First-principles data

| Crystal | Symmetry | Method | Correction by AFQMC to the cohesive energy [eV per atom] |
|---|---|---|---|
| ordered Sr0.25Ca0.75O | Pm-3m, no. 221 | AFQMC on cohesion (against r2SCAN) | -0.14 |
| palmierite-type Ba3Nb2O8 | - | AFQMC on cohesion (against r2SCAN) | 0.00 |